{"formula": "gas-phase LaCl3(NH3) fragmenting into LaCl2(NH3) and atomic chlorine", "xc": "CCSD(T)//ωB97X-D3(BJ)", "remark": "not checked against measurements", "bond dissociation energy D_0 [eV]": 5.53}
{"formula": "gas-phase dissociation TiF(NMe2) → Ti(NMe2) + F", "xc": "ωB97M-V//ωB97X-D3(BJ)", "remark": "not checked against measurements; a ground state's spin is unsure", "bond dissociation energy D_0 [eV]": 6.50}
{"formula": "gas-phase dissociation TeCl(SMe) → Te(SMe) + Cl", "xc": "PBE0-D3(BJ)//ωB97X-D3(BJ)", "remark": "not checked against measurements", "bond dissociation energy D_0 [eV]": 2.62}
{"formula": "the gas-phase dissociation GaMe3(NH3) → GaMe3 + NH3", "xc": "PBE0-D3(BJ)//ωB97X-D3(BJ)", "remark": "not checked against measurements", "bond dissociation energy D_0 [eV]": 0.66}